{"formula": "Zr2InGe", "sg": "P4/mmm", "xc": "PET-OMat-S (machine-learned potential)", "wavenumber of the lowest-lying optical phonon at the Brillouin zone centre (negative if imaginary) [cm⁻¹]": 78.27}